DFT results

| crystal | space group | case | functional | result |
|---|---|---|---|---|
| cubic BaVO3 | - | - | r2SCAN+DMFT on the frontier bands at 600 K, paramagnetic | calculated electronic gap of the paramagnetic phase from dynamical mean-field theory applied to the frontier bands 0.0 eV; single-axis long-lived local moment of the paramagnetic phase with the frontier bands treated in DMFT 0.3 μ_B |
| lanthanum magnesium molybdenum oxide (La2MgMoO6) | P2_1/c, #14 | bands: r2scan, kelvin: 600 | r2SCAN+DMFT on the frontier bands at 600 K, paramagnetic | calculated electronic gap of the paramagnetic phase from dynamical mean-field theory applied to the frontier bands 2.2 eV; single-axis long-lived local moment of the paramagnetic phase with the frontier bands treated in DMFT 2 μ_B |
| strontium niobium selenide (SrNbSe3) | Pnma, #62 | bands: r2scan, kelvin: 600 | r2SCAN+DMFT on the frontier bands at 600 K, paramagnetic | calculated electronic gap of the paramagnetic phase from dynamical mean-field theory applied to the frontier bands 0.0 eV; m*/m_band (DMFT on the frontier bands) 1.3; linear specific heat coefficient γ per mole of formula units from dynamical mean-field theory applied to the frontier bands 7.4 mJ/(mol K²); single-axis long-lived local moment of the paramagnetic phase with the frontier bands treated in DMFT 0.3 μ_B |